DFT results

At the HSE06 level, the (Fᵢ + Sc_Ga) complex in wurtzite GaN (No. 186) (charge 0, spin 1/2, about Cs symmetry, nucleus: N with 4 Ga at 1.93 to 1.96 Å, 2.77 Å from the atom with the most spin) (remark: this charge is never the stable one) shows a ¹⁴N isotropic hyperfine coupling constant of 13.3 MHz, a nitrogen-14 anisotropic hyperfine parameter (A∥ − a)/2 of 3.99 MHz, a ¹⁴N nuclear quadrupole coupling constant of 0.23 MHz, an asymmetry parameter of the electric-field-gradient (EFG) tensor of 0.09, a local spin population from Voronoi analysis of 0.073 electrons and a net s-electron spin within the atom's projector augmented-wave sphere of 0.005 electrons.

According to r2SCAN on r2SCAN+rVV10 geometries, a surface N atom (bonded to H and Si, and to W of the adsorbate; level with the adsorbate-free surface's top heavy atom) beside intact adsorbed WF6 on NH₂- and NH-covered beta-phase Si₃N₄(101̄0) (4.5 and 4.5 per nm², respectively) (adsorption density 0.76 nm⁻²) (remark: a bond of the surface opens) has a ground-state QTAIM charge of N of -1.61 e and a Bader charge on N in the core-hole state, including the charge of the hole of -1.40 e.

According to harmonic transition-state theory on r2SCAN+rVV10//rev-vdW-DF2, SiH₂I₂* dissociation into SiH₂I* and I* on the Si-terminated (112) surface of tetragonal WSi₂ with 6.4 preadsorbed Br atoms per nm² (slab cell with a surface area of 1.24 nm²) (remark: the same calculation in rev-vdW-DF2 missed its lab check on clean surfaces' barriers; the surface itself rearranges; the layer has a lower arrangement that the search missed; the layer rearranges into a higher form than its reference, and a lower one may exist) has a log10 k_fwd (s⁻¹) at 200 °C of -9.3, a log10 k_fwd (s⁻¹) at 300 °C of -5.6 and a log10 k_fwd (s⁻¹) at 400 °C of -3.0.

According to RPBE on rescaled r2SCAN geometries, one carbon atom introduced into the amorphous WN structure (not ZPE-corrected, mean across cells) (remark: not checked against measurements; a most stable site has a host atom moved to another place, and a lower one may have been missed; a cell of the glass isn't fully settled; a learned potential made the glass) has a dissolution energy at the most stable site, per atom, with diamond as reference of 0.06 eV.